[r²SCAN+rVV10] C₁₄H₃₂CaN₁₀O₁₆ [P1̄]: distance between the nearest calcium and oxygen atoms = 2.27 angstrom
[r2SCAN meta-GGA] SrLaMg4 [F-43m]: smallest magnesium–magnesium separation d_min = 3.12 angstrom, distance between the nearest lanthanum and magnesium atoms = 3.70 angstrom, distance between the nearest strontium and magnesium atoms = 3.71 angstrom
[r2SCAN meta-GGA] CrCuKSe₂S [P2₁/m]: distance between the nearest copper and selenium atoms = 2.36 angstrom, distance between the nearest chromium and sulfur atoms = 2.38 angstrom, distance between the nearest potassium and sulfur atoms = 3.16 angstrom
[r²SCAN+U] C₁₆H₁₂K₂N₄O₂₂U [P1̄]: distance between the nearest oxygen and hydrogen atoms = 0.98 angstrom, distance between the nearest carbon and oxygen atoms = 1.22 angstrom, distance between the nearest carbon and nitrogen atoms = 1.33 angstrom, distance between the nearest uranium and oxygen atoms = 1.77 angstrom, distance between the nearest potassium and oxygen atoms = 2.75 angstrom
[r²SCAN+rVV10] TaBr5 [C2/m]: distance between the nearest tantalum and bromine atoms = 2.42 angstrom
[r2SCAN meta-GGA] LiAg2PS4 [I-42m]: distance between the nearest phosphorus and sulfur atoms = 2.06 angstrom, distance between the nearest silver and sulfur atoms = 2.53 angstrom, distance between the nearest lithium and sulfur atoms = 2.54 angstrom
[r²SCAN+rVV10] LiHBrCl [Cm]: distance between the nearest hydrogen and chlorine atoms = 1.32 angstrom, distance between the nearest hydrogen and bromine atoms = 2.23 angstrom, distance between the nearest lithium and chlorine atoms = 2.43 angstrom
[r2SCAN meta-GGA] Al₄Mn₅Ti [P4/mmm]: distance between the nearest manganese and aluminum atoms = 2.63 angstrom, distance between the nearest titanium and manganese atoms = 2.64 angstrom
[r2SCAN meta-GGA] PdCuSr₂O₅ [Cmc2₁]: distance between the nearest copper and oxygen atoms = 1.81 angstrom, distance between the nearest palladium and oxygen atoms = 2.01 angstrom, distance between the nearest strontium and oxygen atoms = 2.50 angstrom
[r2SCAN meta-GGA] NiNb₅ [Cmmm]: smallest niobium–niobium separation d_min = 2.77 angstrom, distance between the nearest niobium and nickel atoms = 2.77 angstrom
[r2SCAN meta-GGA] Zn₃Sr₃Si [C2/m]: distance between the nearest zinc and silicon atoms = 2.57 angstrom, smallest zinc–zinc separation d_min = 2.67 angstrom, distance between the nearest strontium and zinc atoms = 3.18 angstrom
[r²SCAN+U] Sr2MnO4 [I4/mmm]: distance between the nearest manganese and oxygen atoms = 1.89 angstrom, distance between the nearest strontium and oxygen atoms = 2.50 angstrom
[r2SCAN meta-GGA] WCaBa₂N₄ [Pbca]: distance between the nearest tungsten and nitrogen atoms = 1.87 angstrom, distance between the nearest calcium and nitrogen atoms = 2.41 angstrom, distance between the nearest barium and nitrogen atoms = 2.68 angstrom
[r2SCAN meta-GGA] Ca2HgSn [Fm-3m]: distance between the nearest calcium and mercury atoms = 3.31 angstrom, distance between the nearest calcium and tin atoms = 3.31 angstrom
[r²SCAN+U] Ba2V3F12 [P-1]: distance between the nearest vanadium and fluorine atoms = 1.91 angstrom, distance between the nearest barium and fluorine atoms = 2.65 angstrom
[r2SCAN meta-GGA] RhNi₁₄Fe [Amm2]: smallest nickel–nickel separation d_min = 2.45 angstrom, distance between the nearest iron and nickel atoms = 2.48 angstrom, distance between the nearest nickel and rhodium atoms = 2.49 angstrom